DFT results

compound & space group & system & method & remark & result \\
\hline
UCuGa & P63/mmc & (11-20) surface, 6.9 Å film & PBEsol & - & magnetic moment per atom 0.88 μ_B/atom \\
CaRhPtGa₂ & P4/nmm, tetragonal & - & r2SCAN & - & a-axis lattice constant 4.280 Å; unit cell dimension c 10.08 Å; volumetric mass density 8.589 g cm⁻³; average nearest-neighbor distance 2.627 Å; smallest interatomic separation 2.457 Å \\
KGaTe₂ & I4̄2d, tetragonal & - & LDA & - & formation energy from the elements -0.66 eV atom⁻¹ \\
(100) CaB₂C₂ surface & I4/mcm, tetragonal & film 8.0 angstroms in thickness & revTPSS & - & ionization potential (IP) 5.01 eV \\
SnTeS₄ & Pmn2₁, orthorhombic & gallium at the tellurium position, 1 of 4 replaced & SCAN+rVV10 & doubtful: the cell isn't fully relaxed & substitutional energy -1.05 eV \\
HfIrIn & P6̄2m, hexagonal & - & r2SCAN & - & atomic volume 18.5 Å³/atom \\
TiTaRuAl₅ & P4/mmm, tetragonal & neutral vacancy on the ruthenium sublattice, 32-atom supercell & r2SCAN & - & DOS within ~0.4 eV of EF 0.558 states/eV per atom \\
TaMo₆ & I4/mmm, tetragonal & - & PBEsol & without LO-TO splitting & maximum zone-center phonon frequency (no LO-TO splitting) 269 cm-1 \\
(110) IrRhGe₄ surface & I4₁/amd, tetragonal & film 4.2 angstroms in thickness & HSE12+SOC & - & work function Φ 4.83 eV \\
LiSrZnF₆ & P312, trigonal & - & r2SCAN & - & formation energy from the elements -2.93 eV atom⁻¹ \\
Ag8Cu & P-31m & (0001) surface, 20.8 Å film & BEEF-vdW & doubtful: it includes the strain energy of another functional's geometry & surface energy per unit area 0.76 J/m² \\
ZrO2 & Pca21 & In substituting for Zr, 1 in 8 & r²SCAN+rVV10 & doubtful: the cell may not be fully relaxed & largest single-site spin moment (m_max) 0.189 Bohr magnetons \\
Mg₂InAl₃O₈ & C2/m, monoclinic & cobalt at the aluminum position (4-fold site), 1 of 6 replaced & PBE0 & - & calculated energy gap between occupied and unoccupied states 3.599 eV; M_tot per cell 4 Bohr magnetons; largest single-site spin moment (m_max) 3.108 Bohr magnetons \\
RuI₃ & P6₃/mcm, hexagonal & neutral antisite iodine on the ruthenium sublattice, 24-atom supercell & rVV10 & - & DOS within ~0.4 eV of EF 0.785 states/eV per atom \\
VB & Pnma, orthorhombic & neutral nitrogen in an interstitial position, vanadium-rich, 32 atoms/cell & r2SCAN & - & formation enthalpy 2.15 eV \\
Ca₂Pd₉Sb₄ & P3̄m1, trigonal & neutral vacancy on the palladium sublattice (next to 3 Ca, 5 Pd and 3 Sb), vs. pure elements, 45 atoms/cell & r2SCAN & - & formation enthalpy -0.03 eV \\